DFT results

vacancy-compensated Cr-doped Pca2₁ Hf0.5Zr0.5O2, Cr on 18.8% of cation sites and vacancies on 4.69% of O sites, fully relaxed Hf13Zr13Cr6O61 supercell, one special quasi-random structure / PBEsol (remark: not checked against measurements) / lattice constant a 5.176 Å / lattice constant b 5.019 Å / lattice constant c 5.039 Å